Simulation summary

## Be3ZnO4 [I-42m, tetragonal], (1 0 0)-oriented surface, 10.0 Å slab
HSE results
conduction band minimum below the vacuum level: 5.7 eV

## BaAgBi [P63/mmc, hexagonal], (11-20)-oriented surface, 9.8 Å slab
LAK results
conduction band minimum below the vacuum level: 3.1 eV